formula & space group & case & functional & remark & result \\
\hline
Nb2C & P-3m1 & Fe substituting for Nb, 1 in 18 & SevenNet-l3i5 (machine-learned potential) & - & energy of substitution 1.62 eV \\
Mg-Y-Pd-Au compound MgYPdAu & F$\bar{4}$3m & - & optB86b-vdW & doubtful: it includes the strain energy of another functional's geometry & ΔE$_{f}$ -0.80 eV/atom \\